First-principles data

When the initial uptake of MoCl5 after the inhibitor imidazole (100 Pa; a full layer wherever it stays) on clean Mo(110) vs. amorphous SiO2 with 4.1 OH/nm² (10 Pa precursor partial pressure) is calculated with transition-state theory on rev-vdW-DF2//r2SCAN+rVV10 (no better than guessing on published processes) (remark: this method missed its lab check on sticking probabilities; first steps on ideal surfaces, not a film's selectivity; one patch of a glass that a learned potential made; the slab has a lower form; this approach missed its lab check on selectivity; uptake on Mo(110) may be too high; uptake on SiO2 may be too low), the log10 of the relative uptake rate on Mo(110) versus SiO2 at 250 °C is 2.0, the log10 of the relative uptake rate on Mo(110) versus SiO2 at 400 °C is 2.5 and the log10 of the relative uptake rate on Mo(110) versus SiO2 at 550 °C is 2.8.